gas-phase reaction ScCl2(NHtBu) → ScCl2 + NHtBu | a collision-limit estimate on PBE0-D3(BJ) (remark: not checked against measurements) | log₁₀ of the upper-bound high-pressure-limit rate coefficient in s⁻¹ at 200 °C -23.7 | log₁₀ of the upper-bound high-pressure-limit rate coefficient in s⁻¹ at 300 °C -16.1 | log₁₀ of the upper-bound high-pressure-limit rate coefficient in s⁻¹ at 400 °C -10.8
the gas-phase reaction BH2Me → BH2 + Me | a collision-limit estimate on CCSD(T)//PBE0-D3(BJ) (remark: not checked against measurements) | log₁₀ of the upper-bound high-pressure-limit rate coefficient in s⁻¹ at 200 °C -30.5 | log₁₀ of the upper-bound high-pressure-limit rate coefficient in s⁻¹ at 300 °C -22.1 | log₁₀ of the upper-bound high-pressure-limit rate coefficient in s⁻¹ at 400 °C -16.2